crystal, theory, remark, thermochemical onset at 0 K [eV]
gas-phase dissociative ionization e⁻ + CoMe2 → CoMe + CH3⁺ + 2 e⁻, CCSD(T)//ωB97X-D3(BJ), not checked against measurements; spin-contaminated, 12.05